Calculated properties

At the DFT (PBEsol) level, orthorhombic Zr<sub>3</sub>ZnN (010) (Cmcm) shows a work function of 3.94 eV.
According to r2SCAN+U, YCr8Ti7F48 (P-1) has a crystal density of 3.47 g/cm3 and an energy above the convex hull of competing phases of 12 meV atom⁻¹.
At the r2SCAN meta-GGA level, hexagonal Y<sub>3</sub>GeN<sub>2</sub> (20-21) (P6<sub>3</sub>/mmc) shows a surface energy of 1.26 J m⁻².
At the r2SCAN meta-GGA level, tetragonal ordered Mg<sub>0.5</sub>Hg<sub>0.5</sub>Te (100) (I-42d) shows a surface energy of 0.27 J m⁻².